Calculated properties

We ran PBE on the (10-10) surface of HfZrC2 (space group R-3m) (5.7 Å film) and found that its average DOS within approximately ±0.2 eV of the Fermi level is 0.616 states/eV per atom.
When the (111) NaTl-type LiCd surface (7.8 Å thick film) is calculated with PBEsol, the average DOS within approximately ±0.2 eV of the Fermi level is 0.372 states/eV per atom.
When δ′-NbN is calculated with PBEsol, the average DOS within approximately ±0.2 eV of the Fermi level is 0.199 states/eV per atom and the average Fermi velocity is 4.789 10⁵ m/s.
We ran LDA on a (0001) film of TaGe2 (about 9 Å thick, with As for the outermost Ge) and found that its average DOS within approximately ±0.2 eV of the Fermi level is 0.446 states/eV per atom.
We ran rev-vdW-DF2 on an ultrathin sheet of Pb3CSe (space group #156) (2 monolayers) and found that its average DOS within approximately ±0.2 eV of the Fermi level is 0.423 states/eV per atom.
When the (100) surface of AgCuPdSn (space group Pmn21) (6.8 Å film) is calculated with PBEsol, the average DOS within approximately ±0.2 eV of the Fermi level is 0.519 states/eV per atom.
We ran optB88-vdW on W2MoSi6 (space group #139) and found that its average DOS within approximately ±0.2 eV of the Fermi level is 0.086 states/eV per atom.
When the (110) fluorite-type CoSi2 surface (space group #225) (7.5 Å thick film) is calculated with PBEsol, the average DOS within approximately ±0.2 eV of the Fermi level is 0.627 states/eV per atom.
When the (001) bcc Fe surface (5.7 Å thick film) is calculated with LDA, the average DOS within approximately ±0.2 eV of the Fermi level is 1.673 states/eV per atom, the spin polarisation of the electronic states near the Fermi level is -60.58 % and the maximum spin magnetic moment on a single atom is 2.839 μ_B.
When the (11-20) surface of SnGe4C (space group P3m1) (3.9 Å film) is calculated with PW91, the average DOS within approximately ±0.2 eV of the Fermi level is 0.711 states/eV per atom.
We ran PBE on the (101) anti-ThCr2Si2-type Ce2BiO2 surface (3.9 Å thick film) and found that its average DOS within approximately ±0.2 eV of the Fermi level is 1.891 states/eV per atom, its spin polarisation of the electronic states near the Fermi level is 89.63 % and its maximum spin magnetic moment on a single atom is 0.636 μ_B.
When an ultrathin sheet of VS2 (space group #164) (number of layers: 1) is calculated with LDA (VWN), the average DOS within approximately ±0.2 eV of the Fermi level is 0.783 states/eV per atom.
We ran r²SCAN+D3(BJ) on the (001) body-centered tetragonal In surface (15.7 Å thick film) and found that its average DOS within approximately ±0.2 eV of the Fermi level is 0.451 states/eV per atom.
When the (111) L12 Ni3Fe surface (8.2 Å thick film) is calculated with vdW-DF-cx, the average DOS within approximately ±0.2 eV of the Fermi level is 0.869 states/eV per atom, the spin polarisation of the electronic states near the Fermi level is -67.87 % and the maximum spin magnetic moment on a single atom is 2.915 μ_B.
We ran PBE on ZrLiSiAs (space group #129) and found that its average DOS within approximately ±0.2 eV of the Fermi level is 0.191 states/eV per atom.
When the (110) CsCl-type NiMn surface (4.1 Å thick film) is calculated with vdW-DF2, the average DOS within approximately ±0.2 eV of the Fermi level is 0.600 states/eV per atom, the spin polarisation of the electronic states near the Fermi level is -22.06 % and the maximum spin magnetic moment on a single atom is 3.806 μ_B.
When the (111) surface of Mo3Ni (space group Pm-3m) (4.4 Å film) is calculated with PBEsol, the average DOS within approximately ±0.2 eV of the Fermi level is 1.107 states/eV per atom.
When the (001) facet of osbornite (TiN) (6.4 Å thick film) is calculated with rev-vdW-DF2, the average DOS within approximately ±0.2 eV of the Fermi level is 0.413 states/eV per atom.
We ran PBE on the (101) W2Ni surface (space group #139) (8.9 Å thick film) and found that its average DOS within approximately ±0.2 eV of the Fermi level is 0.843 states/eV per atom.
When the (001) surface of AuSn2Sb2 (space group C2/c) (13.0 Å film) is calculated with PBEsol, the average DOS within approximately ±0.2 eV of the Fermi level is 0.404 states/eV per atom.
We ran r2SCAN on the (100) Be3Ni surface (space group #139) (4.7 Å thick film) and found that its average DOS within approximately ±0.2 eV of the Fermi level is 0.354 states/eV per atom.
When Cu3Au-type HfRh3 is calculated with rev-vdW-DF2, the average DOS within approximately ±0.2 eV of the Fermi level is 0.898 states/eV per atom and the average Fermi velocity is 4.277 10⁵ m/s.
When Hf2TaC3 (space group P-3m1) is calculated with PBEsol, the average DOS within approximately ±0.2 eV of the Fermi level is 0.231 states/eV per atom, the polycrystalline shear modulus in the Voigt-Reuss-Hill approximation is 215.2 GPa, the VRH Young's modulus is 516.0 GPa, the stiffness matrix element C11 is 563.0 GPa, the stiffness matrix element C12 is 136.3 GPa and the stiffness matrix element C13 is 157.4 GPa.
When Ni3Sn4 (space group C2/m) is calculated with PBEsol, the average DOS within approximately ±0.2 eV of the Fermi level is 0.439 states/eV per atom.